Simulation summary

Crystal	Symmetry	Case	Theory	Ionization potential (IP) [eV]
MgPbF6 (11-20) surface	R-3, no. 148	10.6 Å film	GGA-PBEsol	9.37
InGaNAs (110) surface	Pmc21, no. 26	13.2 Å film	N12	4.79
ZrTeS4	P2/m, no. 10	nanosheet, 1 layer	HSE06+D3	6.34
Li2O	Pnma	(001) surface, 14.6 Å film	HSE	4.76
SrCaHgP2 (100) surface	Cmc21, no. 36	8.5 Å film	HSE	4.21
Ag2HfCl6	P-31m, no. 162	nanosheet, 1 layer	r²SCAN+rVV10	7.06
P2S3	Pmn21, no. 31	nanosheet, 2 layers	r²SCAN+D3(BJ)	6.27
MgHgZnS3 (010) surface	Imm2, no. 44	6.0 Å film	LDA	5.89